DFT results

formula  functional  remark  result
rhombohedral Ba2PCl(10-14) on monoclinic Sc2Si2O7(010)  r2SCAN+rVV10 with HSE06 band edges  -  ΔEv (Ba2PCl relative to Sc2Si2O7) 3.66 eV; ΔEc (Ba2PCl relative to Sc2Si2O7) -0.910 eV
hexagonal MoS2(0001) on tetragonal ZnF2(101)  r2SCAN+rVV10 with HSE06 band edges  -  ΔEv (MoS2 relative to ZnF2) 3.94 eV; ΔEc (MoS2 relative to ZnF2) -0.771 eV
rhombohedral B6P(10-11) on zinc-blende AlSb(110)  r2SCAN+rVV10 with HSE06 band edges  -  ΔEv (B6P relative to AlSb) -1.32 eV; ΔEc (B6P relative to AlSb) 0.327 eV
hexagonal Al5C3N(0001) on orthorhombic GeSe(100)  r2SCAN+rVV10 with HSE06 band edges  -  ΔEv (Al5C3N relative to GeSe) -0.165 eV; ΔEc (Al5C3N relative to GeSe) 0.804 eV
trigonal CaZn2P2(0001) on cubic Xe(111), coincidence cell 2  r2SCAN+rVV10 with HSE06 band edges  -  ΔEv (CaZn2P2 relative to Xe) 3.77 eV; ΔEc (CaZn2P2 relative to Xe) -1.70 eV
hexagonal MoTe2(0001) on scheelite-type ZrGeO4(112)  r2SCAN+rVV10 with HSE06 band edges  -  ΔEv (MoTe2 relative to ZrGeO4) 3.68 eV; ΔEc (MoTe2 relative to ZrGeO4) -0.929 eV
trigonal SiO2(10-10) on chalcopyrite CuBS2(101)  r2SCAN+rVV10 with HSE06 band edges  -  ΔEv (SiO2 relative to CuBS2) -3.55 eV; ΔEc (SiO2 relative to CuBS2) 1.58 eV
C2/m BiS2(10-1) on Fm-3m CaF2(111)  r2SCAN+rVV10 with HSE06 band edges  -  ΔEv (BiS2 relative to CaF2) 4.18 eV; ΔEc (BiS2 relative to CaF2) -3.88 eV
F-43m ZnS(110) on Pmc21 InGaN2(100) [wurtzite (11-20)]  r2SCAN+rVV10 with HSE06 band edges  -  ΔEv (ZnS relative to InGaN2) -0.287 eV; ΔEc (ZnS relative to InGaN2) 1.52 eV
P4/nmm BiOI(001) on Pmc21 InGaN2(100) [wurtzite (11-20)]  r2SCAN+rVV10 with HSE06 band edges  -  ΔEv (BiOI relative to InGaN2) -2.03 eV; ΔEc (BiOI relative to InGaN2) -1.61 eV
orthorhombic Sb2Se3(100) on orthorhombic Sb2S3(100)  r2SCAN+rVV10 with HSE06 band edges  -  ΔEv (Sb2Se3 relative to Sb2S3) 0.245 eV; ΔEc (Sb2Se3 relative to Sb2S3) -0.199 eV
Pm-3m CsHgF3(110) on I-42d CuInSe2(110)  r2SCAN+rVV10 with HSE06 band edges  -  ΔEv (CsHgF3 relative to CuInSe2) -1.64 eV; ΔEc (CsHgF3 relative to CuInSe2) -0.0553 eV
orthorhombic P2O5(100) on hexagonal CdS(11-20)  r2SCAN+rVV10 with HSE06 band edges  -  ΔEv (P2O5 relative to CdS) -4.40 eV; ΔEc (P2O5 relative to CdS) 1.02 eV
orthorhombic OsP2(101) on cubic InP(100)  r2SCAN+rVV10 with HSE06 band edges  -  ΔEv (OsP2 relative to InP) 0.294 eV; ΔEc (OsP2 relative to InP) 0.289 eV
tetragonal GeO2(100) on orthorhombic ScAlO3(001)  r2SCAN+rVV10 with HSE06 band edges  -  ΔEv (GeO2 relative to ScAlO3) 0.425 eV; ΔEc (GeO2 relative to ScAlO3) -2.36 eV
tetragonal Cu2ZnGeS4(001) on orthorhombic Sb2S3(100)  r2SCAN+rVV10 with HSE06 band edges  -  ΔEv (Cu2ZnGeS4 relative to Sb2S3) 0.816 eV; ΔEc (Cu2ZnGeS4 relative to Sb2S3) 0.693 eV
spinel ZnRh2O4(100) on tetragonal SrHCl(001)  r2SCAN+rVV10 with HSE06 band edges  -  ΔEv (ZnRh2O4 relative to SrHCl) 0.341 eV; ΔEc (ZnRh2O4 relative to SrHCl) -1.77 eV
I41/a SrMoO4(001) on P-3m1 Rb2PtC2(10-10)  r2SCAN+rVV10 with HSE06 band edges  -  ΔEv (SrMoO4 relative to Rb2PtC2) -5.04 eV; ΔEc (SrMoO4 relative to Rb2PtC2) -1.35 eV
rhombohedral CrBr3(0001) on hexagonal MoSe2(0001)  r2SCAN+rVV10 with HSE06 band edges  -  ΔEv (CrBr3 relative to MoSe2) -2.01 eV; ΔEc (CrBr3 relative to MoSe2) -0.409 eV
orthorhombic AlGaN2(100) [wurtzite (11-20)] on fergusonite NdNbO4(010)  r2SCAN+rVV10 with HSE06 band edges  4f levels left out  ΔEv (AlGaN2 relative to NdNbO4) 1.52 eV; ΔEc (AlGaN2 relative to NdNbO4) 0.720 eV
tetragonal GeO2(110) on cubic ZrO2(110)  r2SCAN+rVV10 with HSE06 band edges  -  ΔEv (GeO2 relative to ZrO2) 0.191 eV; ΔEc (GeO2 relative to ZrO2) -1.05 eV
cubic Bi2Sn2O7(110) on cubic SiGe(110)  r2SCAN+rVV10 with HSE06 band edges  -  ΔEv (Bi2Sn2O7 relative to SiGe) -2.55 eV; ΔEc (Bi2Sn2O7 relative to SiGe) -0.0481 eV
rhombohedral BiFeO3(11-20) on cubic Si(110)  r2SCAN+rVV10 with HSE06 band edges  -  ΔEv (BiFeO3 relative to Si) -2.19 eV; ΔEc (BiFeO3 relative to Si) 0.0754 eV
trigonal Cs2PtC2(10-10) on cubic Si(111), coincidence cell 4  r2SCAN+rVV10 with HSE06 band edges  -  ΔEv (Cs2PtC2 relative to Si) 0.235 eV; ΔEc (Cs2PtC2 relative to Si) 0.634 eV